Simulation summary

Crystal  Case  Theory  Remark  Arrhenius activation energy for desorption of the gaseous product at 250 °C [eV]  log10(A_des / s⁻¹) for the gaseous product at 250 °C  Base-10 logarithm of the product desorption rate constant in s⁻¹ at 250 °C
a-SiO₂ with an OH site density of 4.1 sites/nm²  reaction O-H* + GeCl4 → O-GeCl3* + HCl, 1.45 nm² cell, gas at 10 Pa  transition-state theory on r²SCAN+rVV10  not checked against measurements; one patch of a glass that a learned potential made; the slab has a lower form  0.31  15.3  12.3